Calculated properties

Mn-for-Al substitution at the Σ9 (221)[1-10] STGB of CsCl-type RuAl, site of lowest segregation energy, one solute atom per 0.80 nm²
functional: r2SCAN meta-GGA
nearest Ru neighbor distance of the Mn solute: 2.51 Å
nearest Al neighbor distance of the Mn solute: 2.72 Å
atoms-in-molecules (AIM) charge of the Mn solute atom: 0.69 e
Hirshfeld magnetic moment of the manganese solute: 3.31 μ_B
site volume of the Mn solute from Voronoi tessellation: 14.2 Å³